First-principles data

Task: estimate the harmonic transition-state theory on rev-vdW-DF2 result for the reaction Cu(dmap)2* → Cu(CH3N(CH3)CH2CH(CH2)O)(dmap)* + H* on Al-terminated θ-CuAl2(001) precovered with 1.1 dmap per nm² (1.83 nm² cell, dmap: 1-dimethylamino-2-propoxide) (remark: this method missed its lab check on clean surfaces' barriers; the surface itself rearranges; may be too fast, as any rise to the separated fragments isn't counted).
Answer: log10 of the forward rate coefficient in s⁻¹ at 200 °C -3.8, log10 of the forward rate coefficient in s⁻¹ at 300 °C -0.9, log10 of the forward rate coefficient in s⁻¹ at 400 °C 1.1 and common logarithm of the reaction probability per surface collision from the gas phase at 300 °C, layer blocking not included 0.0

Task: estimate the harmonic transition-state theory on optB88-vdW//rev-vdW-DF2 result for Ti(NH₂)Br₂(ads) → TiBr₂(ads) + NH₂(ads) on mixed-terminated (N/Ti) TiN(100) (remark: the same calculation in rev-vdW-DF2 missed its lab check on barriers).
Answer: log10 of the forward rate coefficient in s⁻¹ at 200 °C -1.4, log10 of the forward rate coefficient in s⁻¹ at 300 °C 1.0, log10 of the forward rate coefficient in s⁻¹ at 400 °C 2.8 and log10 of the backward rate constant in site⁻¹ s⁻¹ at 300 °C and unit coverages 10.2

Task: estimate the harmonic transition-state theory on rev-vdW-DF2 result for SiHCl₃* → SiCl₃* + H* on Ni/Si-terminated NiSi(111) (remark: this method missed its lab check on barriers).
Answer: log10 of the forward rate coefficient in s⁻¹ at 200 °C 8.9, log10 of the forward rate coefficient in s⁻¹ at 300 °C 9.4, log10 of the forward rate coefficient in s⁻¹ at 400 °C 9.8, log10 of the backward rate constant in site⁻¹ s⁻¹ at 300 °C and unit coverages -1.6 and log10 of the reaction probability per incident gas molecule at 300 °C -3.3

Q: What does harmonic transition-state theory on RPBE//rev-vdW-DF2 give for the reaction Ru(dmbd)(CO)3* → Ru(CO)3* + dmbd* on Al-terminated RuAl(100) (dmbd: 2,3-dimethylbutadiene) (remark: DFT didn't follow the whole path; the reactant is unbound in this method, so this means little)?
A: The log10 of the forward rate coefficient in s⁻¹ at 200 °C is 10.3, the log10 of the forward rate coefficient in s⁻¹ at 300 °C is 10.8 and the log10 of the forward rate coefficient in s⁻¹ at 400 °C is 11.2.

Q: What does harmonic transition-state theory on RPBE//rev-vdW-DF2 give for the surface reaction NiHCl(ads) + H(ads) → NiCl(ads) + H₂(ads) on Al/Ni-terminated NiAl(110)?
A: The log10 of the forward rate constant in s⁻¹ at 200 °C, per site at unit coverages is 3.7, the log10 of the forward rate constant in s⁻¹ at 300 °C, per site at unit coverages is 5.3, the log10 of the forward rate constant in s⁻¹ at 400 °C, per site at unit coverages is 6.5 and the log10 of the backward rate constant in site⁻¹ s⁻¹ at 300 °C and unit coverages is 6.2.

Q: What does harmonic transition-state theory on RPBE//rev-vdW-DF2 give for the bond scission of adsorbed CH₃CH₂I that gives CH₃CHI* and H* on ruthenium (0001) (remark: only an estimate, as no saddle converged; further bonds break past the saddle)?
A: The log10 of the forward rate coefficient in s⁻¹ at 200 °C is -4.0, the log10 of the forward rate coefficient in s⁻¹ at 300 °C is -1.1, the log10 of the forward rate coefficient in s⁻¹ at 400 °C is 1.0 and the log10 of the reaction probability per incident gas molecule at 300 °C is -13.7.

Q: What does harmonic transition-state theory on r²SCAN+rVV10//rev-vdW-DF2 give for CoH(ad) + H(ad) → Co(ad) + H₂(ad) on Co(0001) (remark: the same calculation in rev-vdW-DF2 missed its lab check on barriers; probably too high; only an estimate, as no saddle converged)?
A: The log10 of the forward rate constant in s⁻¹ at 200 °C, per site at unit coverages is 4.6, the log10 of the forward rate constant in s⁻¹ at 300 °C, per site at unit coverages is 6.3, the log10 of the forward rate constant in s⁻¹ at 400 °C, per site at unit coverages is 7.6 and the log10 of the backward rate constant in site⁻¹ s⁻¹ at 300 °C and unit coverages is 11.1.

Q: What does harmonic transition-state theory on rev-vdW-DF2 give for the reaction MoO2(acac)2* → MoO2(acac)* + acac* on Mo(110) precovered with 9.1 H per nm² (1.75 nm² cell, acac: acetylacetonate) (remark: this method missed its lab check on clean surfaces' barriers; the barrier may be too high, as the path starts above the reactants' lowest state; the path may rise further; only an estimate, as no saddle converged; may be too fast, as any rise to the separated fragments isn't counted)?
A: The log10 of the forward rate coefficient in s⁻¹ at 200 °C is -0.6, the log10 of the forward rate coefficient in s⁻¹ at 300 °C is 1.7, the log10 of the forward rate coefficient in s⁻¹ at 400 °C is 3.4 and the common logarithm of the reaction probability per surface collision from the gas phase at 300 °C, layer blocking not included is 0.0.

Q: What does harmonic transition-state theory on rev-vdW-DF2 give for the elementary step CH₂NC* + O* → CHNC* + OH* on Ni(111) (remark: this method missed its lab check on barriers)?
A: The log10 of the forward rate constant in s⁻¹ at 200 °C, per site at unit coverages is -2.2, the log10 of the forward rate constant in s⁻¹ at 300 °C, per site at unit coverages is 0.3, the log10 of the forward rate constant in s⁻¹ at 400 °C, per site at unit coverages is 2.1 and the log10 of the backward rate constant in site⁻¹ s⁻¹ at 300 °C and unit coverages is 4.0.

Q: What does harmonic transition-state theory on RPBE//rev-vdW-DF2 give for the reaction CH3CCH2* → CH2CCH2* + H* on Si-terminated tetragonal WSi2(112)?
A: The log10 of the forward rate coefficient in s⁻¹ at 200 °C is -3.4, the log10 of the forward rate coefficient in s⁻¹ at 300 °C is -0.9, the log10 of the forward rate coefficient in s⁻¹ at 400 °C is 0.9 and the log10 of the backward rate constant in site⁻¹ s⁻¹ at 300 °C and unit coverages is 1.4.

Q: What does harmonic transition-state theory on rev-vdW-DF2 give for the transfer of one hydrogen atom from adsorbed CH₃CH₂CH₂ to the Mo/N-terminated β-Mo₂N(001) surface to leave adsorbed CH₃CHCH₂ (remark: this method missed its lab check on barriers)?
A: The log10 of the forward rate coefficient in s⁻¹ at 200 °C is 10.3, the log10 of the forward rate coefficient in s⁻¹ at 300 °C is 10.8, the log10 of the forward rate coefficient in s⁻¹ at 400 °C is 11.1 and the log10 of the backward rate constant in site⁻¹ s⁻¹ at 300 °C and unit coverages is 5.7.

Task: estimate the harmonic transition-state theory on optB88-vdW//rev-vdW-DF2 result for cleavage of the bond between Ti and the CH₃CH(CH₂)CH₃ ligand in Ti(CH₃CH(CH₂)CH₃)(CH₃)Cl₂* giving Ti(CH₃)Cl₂* and CH₃CH(CH₂)CH₃* on Al-terminated γ-TiAl(110) (remark: the same calculation in rev-vdW-DF2 missed its lab check on barriers; the saddle has no imaginary mode on a rigid slab).
Answer: log10 of the forward rate coefficient in s⁻¹ at 200 °C 7.1, log10 of the forward rate coefficient in s⁻¹ at 300 °C 8.2, log10 of the forward rate coefficient in s⁻¹ at 400 °C 9.0 and log10 of the backward rate constant in site⁻¹ s⁻¹ at 300 °C and unit coverages 9.1

Task: estimate the harmonic transition-state theory on r²SCAN+rVV10//rev-vdW-DF2 result for the surface reaction MoOI_ads → MoO_ads + I_ads on tetragonal MoSi₂(110) terminated by both Mo and Si atoms (remark: the same calculation in rev-vdW-DF2 missed its lab check on barriers; the saddle has no imaginary mode on a rigid slab).
Answer: log10 of the forward rate coefficient in s⁻¹ at 200 °C -4.7, log10 of the forward rate coefficient in s⁻¹ at 300 °C -1.7, log10 of the forward rate coefficient in s⁻¹ at 400 °C 0.4 and log10 of the backward rate constant in site⁻¹ s⁻¹ at 300 °C and unit coverages 9.6

Q: What does harmonic transition-state theory on r²SCAN+rVV10//rev-vdW-DF2 give for the reaction CH3* → CH2* + H* on Rh(111) precovered with 7.9 CH3 per nm² (1.01 nm² cell) (remark: the same calculation in rev-vdW-DF2 missed its lab check on clean surfaces' barriers; the layer rearranges into a higher form than its reference, and a lower one may exist; the search may have missed a lower arrangement of the layer; the slab's lower magnetic state isn't used)?
A: The log10 of the forward rate coefficient in s⁻¹ at 200 °C is 9.5, the log10 of the forward rate coefficient in s⁻¹ at 300 °C is 10.1, the log10 of the forward rate coefficient in s⁻¹ at 400 °C is 10.5 and the log10 of the backward rate constant in site⁻¹ s⁻¹ at 300 °C and unit coverages is 10.1.

Q: What does harmonic transition-state theory on r²SCAN+rVV10//rev-vdW-DF2 give for the reaction CH2NH* → CH2N* + H* on Ru/Si-terminated CsCl-type RuSi(110) (remark: the same calculation in rev-vdW-DF2 missed its lab check on barriers)?
A: The log10 of the forward rate coefficient in s⁻¹ at 200 °C is 5.9, the log10 of the forward rate coefficient in s⁻¹ at 300 °C is 7.2, the log10 of the forward rate coefficient in s⁻¹ at 400 °C is 8.1, the log10 of the backward rate constant in site⁻¹ s⁻¹ at 300 °C and unit coverages is 2.1 and the log10 of the reaction probability per incident gas molecule at 300 °C is -0.1.

Q: What does harmonic transition-state theory on rev-vdW-DF2 give for the reaction C2H6* → 2 CH3* on Al/Sc-terminated Al3Sc(111) (remark: this method missed its lab check on barriers)?
A: The log10 of the forward rate coefficient in s⁻¹ at 200 °C is -13.4, the log10 of the forward rate coefficient in s⁻¹ at 300 °C is -8.7, the log10 of the forward rate coefficient in s⁻¹ at 400 °C is -5.4, the log10 of the backward rate constant in site⁻¹ s⁻¹ at 300 °C and unit coverages is -7.1 and the log10 of the reaction probability per incident gas molecule at 300 °C is -20.7.